Simulation summary

[LAK ΔSCF on r2SCAN geometries] InGaZnO₄ (amorphous, quench rate = 270 K/ps), metal with a share of the trapped electrons at an O vacancy holding one H (charge -1; with two electrons trapped on metals) (remark: not checked against measurements; a learned potential made the glass; without the cell's charged background, about 0.2 eV higher per unit of positive charge; most sites may ionize in a larger cell; some sites include a lasting rearrangement of the glass; most sites are probably less stable than at charge +1): site-averaged Ga 2p CLS (4 Ga sites, site BE minus mean Ga BE in the defect-free film) = -0.78 eV, Ga 2p CLS (min. of 4 Ga sites, site BE minus average Ga BE in the defect-free film) = -0.96 eV, shift in Ga 2p core-electron binding energy (ΔCEBE) from the Ga average of the film without defects, maximum of 4 gallium sites = -0.68 eV